DFT results

r2SCAN on HSE06 geometries run on alpha-quartz SiO2 (space group P3_221), As substituting for Si complexed with P substituting for Si, charge -1, spin 1/2, about C1 symmetry, nucleus: P with 4 O at 1.45 to 1.57 Å, part of the defect, 3.87 Å from the atom with the most spin (remark: this charge is never the stable one) finished: Voronoi spin population of the atom = 0.005 electrons
ωB97M-V//ωB97X-D3(BJ) run on gas-phase dissociation P(OMe) → P + OCH3 (remark: not checked against measurements) finished: BDE(0 K) = 3.31 eV
r2SCAN+rVV10 run on bare Rh(111) surface, surface Rh atom (bonded to H and 9 Rh, and to S of the adsorbate; 0.1 Å above the adsorbate-free surface's top heavy atom) beside reacted EtSH (split into C2H5S (on Rh) and H (on Rh)), θ = 1.01 nm⁻² (remark: other products may be lower) finished: bond length d(Rh-H) = 1.81 Å, min. Rh-Rh bond distance = 2.70 Å, length of the longest rhodium–rhodium bond = 2.77 Å, length of the Rh-S bond to the adsorbed species = 2.22 Å
LAK + Landauer transport run on Mo substituting for Al at the Σ5 (210)[001] symmetric tilt grain boundary in L12 Al3Sc, 0.89 solute atoms/nm² (remark: the same calculation in r2SCAN missed its lab check on pure metals' clean boundaries; may not be converged) finished: segregation-induced change in GB specific resistance = 0.56 fΩ m², area-specific resistance = 2.12 fΩ m², mean probability of electron backscattering at the interface = 54.9 %, G/A (Landauer) = 0.2590 ×10¹⁵ S/m²
r2SCAN-D4//ωB97X-D3(BJ) run on gaseous PH2(OSiMe3), name: (trimethylsiloxy)phosphine (remark: not checked against measurements; the ion is at best metastable) finished: adiabatic electron affinity (AEA) = -0.30 eV, first VDE of the corresponding monoanion = 2.04 eV
r2SCAN+rVV10 run on Al(111) with 8.2 H per nm² on its terrace, etch step *AlH + *H → AlH2(g) (the Al is an adatom, and takes H from the terrace), 1.10 nm² cell (remark: not checked against measurements; the open-shell product is less sure) finished: overall barrier height with desorption, max(Ej − Ei) for state j after state i = 2.07 eV
r2SCAN+rVV10//rev-vdW-DF2 run on cubic CoSi (space group P2_13), (201) facet, outer planes as cut: Si/Co/Co/Co at depths of 0.0/0.2/0.3/0.8 Å (remark: not checked against measurements) finished: work function = 4.81 eV [lab value: CoSi (P213): work function = 4.87 eV (polycrystal)]
PBE0-D3(BJ)//ωB97X-D3(BJ) run on O atom elimination upon electron attachment to isolated BrNO yielding NBr⁻ as fragments held weakly together (remark: not checked against measurements) finished: 0 K thermochemical limit for the reaction = 4.30 eV
CCSD(T)//PBE0-D3(BJ) run on gas-phase reaction Sc(NEtMe)3 + H2O → Sc(NEtMe)2(OH) + HNEtMe (remark: not checked against measurements) finished: ΔH(298 K) of reaction = -63.2 kJ/mol
rev-vdW-DF2//r2SCAN+rVV10 run on pristine Ru(0001), reaction MoCp2H2 → MoH(C5H5)2* + H* (MoCp2H2 = bis(cyclopentadienyl)dihydridomolybdenum), supercell area of 1.01 nm² (remark: not checked against measurements; a structure isn't fully relaxed) finished: reaction energy to the adsorbed products, relative to the separated reactants = -2.32 eV
LC-ωPBE-D3(BJ)/SMD//B3LYP-D4 run on breaking of the Si-Sn bond in a cluster model of SiGeSn, Si(OH)3-SnH3, on reaction with OH⁻ in the aqueous phase, microsolvated by 3 extra waters, 1 mol/L etchant, associative route (remark: this method missed its lab check) finished: ΔG‡ at 25 °C (maximum rise in G from the reactants or any prior minimum) = 52.8 kJ/mol, log10 of the reaction rate per bond in 1/s from the Eyring equation at 25 °C with 1 M etchant = 3.5
r2SCAN+rVV10 run on bare Mo(110), 1-octanethiol adsorbed, 1.54 nm² cell finished: dipole moment change per cell upon adsorption (positive end outward = positive) = 0.83 e Å, ΔΦ_ads = -0.99 eV, adsorption-energy ZPE correction = -0.04 eV, adsorption entropy ΔS_ads at 250 °C and 1 bar, harmonic approximation = -224 J/(mol K)
HSE06 on r2SCAN geometries run on a-In–Ga–Zn–O with cation ratio In:Ga:Zn = 2:1:3, O atom (neighbours Ga at 1.88 Å (which has 5 O), Zn at 2.02 Å (5 O), In at 2.21 Å (6 O), In at 2.38 Å (4 O); 3.44 Å from the defect) at an O vacancy (charge 0; the missing O was bonded to 1 In, 1 Ga and 2 Zn; nearest metals Zn at 1.7 Å, In at 1.7 Å, Ga at 2.0 Å, Zn at 2.4 Å and Zn at 3.5 Å) (remark: such values missed their lab check; a learned potential made the glass; it may ionize in a larger cell; includes a lasting rearrangement of the glass) finished: nuclear quadrupole coupling constant C_Q of ¹⁷O = -3.53 MHz, EFG tensor asymmetry = 0.57
r2SCAN+rVV10//rev-vdW-DF2 run on surface step NH2* + O* → NH* + OH* on the Ni/Si-terminated (111) face of NiSi (remark: the same calculation in rev-vdW-DF2 missed its lab check; no saddle was found on the path) finished: energy of the highest point on the proposed path relative to the reactants adsorbed separately = 0.70 eV
HSE06 run on β-Si3N4 (space group P6_3/m), As substituting for Si, N↑ − N↓ equivalent to 1 μB at q = 0 and 0 μB at q = -1, higher-lying local minimum at q = 0 (remark: it has rearranged away from the named sites; one charge is never the lowest (negative U); such barriers missed their lab check, and real ones can be far lower) finished: classical thermal barrier for electron capture from the 1D configuration-coordinate model, starting charge state 0 = 2.39 eV, Marcus activation energy for hole capture by the defect in charge state -1 = 0.18 eV
rev-vdW-DF2 run on adsorbed AlH3Cl on Ir(111) (remark: this method missed its lab check; a bond is so stretched that an adsorbate may be little more than its pieces) finished: formation energy, ΔE_form, using solid Al, HCl gas and H2 gas as references = -4.83 eV
rev-vdW-DF2 run on SiH3SiH2SiH2 on Si-terminated RhSi(011) in the MnP structure, indexed with b < a < c (remark: this method missed its lab check) finished: formation energy w.r.t. SiH4(g) + H2(g) = -1.84 eV
r2SCAN on r2SCAN+rVV10 geometries run on hexagonal 2H-MoS2 (P63/mmc) with Mo sites 2% occupied by Ta (3.7×10²⁰ dopants/cm³), layered bulk crystal, periodically repeated neutral dopants, lattice parameters fixed at the undoped r2SCAN+rVV10 values (remark: the same calculation in HSE06 missed its lab check) finished: change in conductivity effective mass on including SOC (pristine host, rigid-band model, same hole density) = 0.0 %
RPBE + transition-state theory with r2SCAN vibrations run on tetragonal Hf2Si (space group I4/mcm), substitutional Si on the Hf sublattice paired with a single Hf vacancy (remark: the same calculation in r2SCAN missed its lab check on diffusion in compounds) finished: log10 of the defect diffusion coefficient along the c axis in cm²/s at 300 °C = -17.5
optB88-vdW//rev-vdW-DF2 run on SiIN(C(CH3)(NCH(CH3)2))(CH(CH3)2)* → SiN(C(CH3)(NCH(CH3)2))(CH(CH3)2)* + I* on the Ni-terminated δ-Ni2Si(100) surface (axes b < a < c) (remark: the same calculation in rev-vdW-DF2 missed its lab check; the barrier may be too low, as DFT didn't follow the whole path) finished: barrier height from the adsorbed reactant to the transition state = 0.04 eV
r2SCAN on r2SCAN+rVV10 geometries run on clean (0001)-oriented α-Al2O3 surface, F atom (bonded to Al of the surface; 2.2 Å above the adsorbate-free surface's top heavy atom) of reacted WF6 (split into F4W (on Al and O) and 2 × F (on Al)), θ = 0.73 nm⁻² (remark: other products may be lower) finished: ground-state Bader charge of F = -0.85 e, q_Bader(F) with the core hole (hole charge included) = 0.01 e, gain in QTAIM electron population of the adsorbate due to the core hole (exaggerates the charge transfer) = 0.17
PBEsol with a finer k-mesh on r2SCAN+rVV10 geometries run on shorted capacitor of wurtzite Al0.67Sc0.33N (0001) on Pt(111) and under Ti-ended TiN(111), 8 cation planes thick, ordered alloy with zigzag chains of the rarer cation, fcc Pt and rock-salt TiN strained to fit the film, abrupt single-domain model, at the bottom electrode (remark: the same calculation in r2SCAN+rVV10 missed its lab check; the top electrode is strained by up to 5.6%; includes any change in the interface's bonding) finished: n-type SBH difference between polarization states (away from minus toward the electrode) = -0.36 eV
LAK on r2SCAN geometries run on InGaZnO4 (amorphous, low density, 5.24 g/cm³), Ga atom (bonded to 4 O; 2.96 Å from the defect) at an O vacancy holding two H (charge 0; as two H on metals; the missing O was bonded to 2 Ga and 1 Zn; nearest metals Ga at 1.9 Å, Zn at 2.1 Å, Ga at 2.2 Å, In at 3.4 Å and Ga at 3.7 Å) (remark: such values missed their lab check; a learned potential made the glass) finished: C_Q(⁷¹Ga) = -18.1 MHz
PBEsol ΔSCF on r2SCAN+rVV10 geometries run on bare Si(100), with buckled dimers (p(2×2)), N atom (bonded to 2 C and Si, and to Si of the surface; one of 2 alike) of intact adsorbed SiH2(NMe2)2, coverage 0.85 per nm² (remark: its lab check passed, but had no case like this; partly dissociated, with a bond stretched by over 18%) finished: N 1s XPS peak position on a binding-energy scale zeroed at the adsorbate-free surface's vacuum level and calibrated with one measured line = 404.43 eV